Q: What does optB88-vdW give for the (001) surface plane of zirconium orthogermanate (ZrGeO4) in I4_1/a (8.0 Å thick film)?
A: The theoretical band gap is 3.5 eV.

Task: estimate the PBEsol result for a gallium-on-silicon substitution (GaSi) (site 1 of 2) in ordered Ge0.25Si0.75O2 in Cmmm (1/6 substitution).
Answer: lattice constant a 6.084 Å, lattice constant b 6.062 Å, lattice constant c 5.541 Å, mean distance from the doped site to its 6 nearest neighbours 1.928 Å and change in volume per atom 3.452 %

Q: What does PBE give for a neutral Ga interstitial in Ga3AlAs4 in R3m (32-atom cell)?
A: The theoretical widest gap near the Fermi level is 0.365 eV and the theoretical gap between filled and empty levels is 0.000 eV.
When Ga0.75Al0.25As (alloy, F-43m) is measured, the band gap is 1.81 eV (film, 300 K, direct, reflectivity).

Q: What does LAK give for a neutral arsenic vacancy (VAs) (next to 6 Ag and 3 Ca) in AgCaAs in P31m (relative to the pure elements, supercell of 27 atoms) (remark: doubtful: it includes the strain energy of another functional's geometry)?
A: The defect formation energy is 2.2 eV.

Q: What does PBEsol give for a carbon-on-boron substitution (CB) in tungsten tetraboride (WB4) in Immm (biaxial ε∥ = +1.5% on (001), doping level 1/32)?
A: The substitution energy is 2.0 eV.

Q: What does SevenNet-0 (machine-learned potential) give for In2Sc4Y2CN7 in Fdd2 (large pair separation)?
A: The interaction energy of the pair (negative for attraction) is 0.043 eV.

Q: What does LDA give for the (100) surface plane of antimony tritelluride (Sb2Te3) in Immm (8.6 Å thick film)?
A: The density of states within about 0.2 eV of the Fermi level is 0.492 states/eV per atom.

Q: What does PBEsol give for a neutral arsenic-on-phosphorus antisite (AsP) in GaIn2PAs2 in Imm2 (periodic cell with 30 atoms)?
A: The mean outward shift of the defect site's first shell of neighbours is 0.069 Å and the largest shift of a host atom is 0.076 Å.

Task: estimate the PBE result for ordered Mg0.5Zn0.5S0.5Se0.5 in P3m1.
Answer: energy of formation -1.1 eV/atom

Task: estimate the PET-MAD-S 1.6 (machine-learned potential) result for CrB-type YGe (100) in Cmcm (8.6 Å thick film).
Answer: surface energy 1.6 J/m2

Task: estimate the LDA result for a lead-on-aluminum substitution (PbAl) (site 1 of 3) in Al5Mo in P6_322 (1/30 substitution) (remark: doubtful: it includes the strain energy of another functional's geometry).
Answer: substitution energy 2.0 eV

Q: What does LDA give for In4As3P in P-43m?
A: The highest zone-centre vibration of the computed cell is 302.0 cm⁻¹ and the energy of mixing from InAs and InP in the F-43m structure is 4.272 meV/atom.